Computed values

Within rev-vdW-DF2, the band of the Al-O stretch of OH bonded to two Al (mixed with the bend of OH bonded to two Al; 2 modes per cell) at the reacting site after the step Ru(dmbd)(CO)3 → Ru(dmbd)(CO)2* + CO (dmbd = 2,3-dimethylbutadiene) on hydroxylated α-Al<sub>2</sub>O<sub>3</sub>(0001) (15.3 bridging OH/nm²) (1.4 nm² surface cell) (remark: the product may have lower forms) is found to have an average length of the bonds undergoing the stretching vibration of 1.827 Å.